* MgSnC2N4 (R-3m): PET-OMat-S (machine-learned potential) bulk modulus K 70 GPa